First-principles data

compound, case, method, remark, thermodynamic threshold (T = 0 K) [eV]
the gas-phase dissociative electron attachment e⁻ + La(iPr-fmd) → La + iPr-fmd⁻, "iPr-fmd: N,N'-diisopropylformamidinato", r2SCAN-D4//ωB97X-D3(BJ), not checked against measurements; a ground state's spin is unsure; an atom's spin-orbit lowering may be too small, 2.06
the gas-phase dissociative ionization e⁻ + B(OiPr)3 → B(OiPr)2 + OiPr⁺ (rearranged) + 2 e⁻, -, PBE0-D3(BJ)//ωB97X-D3(BJ), not checked against measurements, 11.23
formation of the SH⁺/H⁻ ion pair in electron collisions with free H2S molecules, -, CCSD(T)//ωB97X-D3(BJ), not checked against measurements, 13.47
gas-phase dipolar dissociation e⁻ + Cu(OH) → Cu⁺ + OH⁻ + e⁻, -, r2SCAN-D4//ωB97X-D3(BJ), not checked against measurements, 9.81
gas-phase dissociative ionization e⁻ + IrCp(CO)(py) → IrCp(CO) + pyridine⁺ + 2 e⁻, py: pyridine, PBE0-D3(BJ)//ωB97X-D3(BJ), not checked against measurements; a ground state's spin is unsure, 10.80
dissociative attachment process e + NHF2 → H + NF2⁻ in the gas phase, -, B2GP-PLYP-D3(BJ)//ωB97X-D3(BJ), not checked against measurements, 1.96
gas-phase ion-pair formation e⁻ + Sn(O)Me → SnO⁻ + CH3⁺ + e⁻, -, r2SCAN-D4//ωB97X-D3(BJ), not checked against measurements, 10.00
gas-phase ion-pair formation e⁻ + GeH3(OtBu) → GeH2(OtBu)⁺ + H⁻ + e⁻, -, B2GP-PLYP-D3(BJ)//ωB97X-D3(BJ), not checked against measurements, 9.80
the gas-phase ion-pair formation e⁻ + Ru(EtCp)(CO) → Ru(EtCp)⁻ + CO⁺ + e⁻, -, PBE0-D3(BJ)//ωB97X-D3(BJ), not checked against measurements; a ground state's spin is unsure, 16.02
the gas-phase dissociative electron attachment e⁻ + CF3CH2OH → OCH2CF3⁻ + H, "parent molecule: 2,2,2-trifluoroethanol", PBE0-D3(BJ)//ωB97X-D3(BJ), not checked against measurements, 1.98
gas-phase ion-pair formation e⁻ + NbMe4 → NbMe3⁺ + CH3⁻ + e⁻, -, r2SCAN-D4//ωB97X-D3(BJ), not checked against measurements, 9.13
gas-phase dissociative electron attachment e⁻ + Hf(CH2tBu)Cl3 → HfCl3⁻ + CH2tBu, -, ωB97M-V//ωB97X-D3(BJ), not checked against measurements, 1.98
the gas-phase dissociative electron attachment e⁻ + SiHI2 → SiHI⁻ + I, -, ωB97M-V//ωB97X-D3(BJ), not checked against measurements, 0.32
gas-phase dissociative electron attachment e⁻ + SnCp2 → SnCp + Cp⁻, -, ωB97M-V//ωB97X-D3(BJ), not checked against measurements, 0.94
electron-impact cracking of IrOBr2 gas to IrBr2⁺ + O + 2e⁻, -, PBE0-D3(BJ)//ωB97X-D3(BJ), not checked against measurements; a ground state's spin is unsure, 13.71
the gas-phase dissociative electron attachment e⁻ + NHSiMe3 → SiMe3 + NH⁻, parent molecule: trimethylsilylaminyl radical, B2GP-PLYP-D3(BJ)//ωB97X-D3(BJ), not checked against measurements, 3.62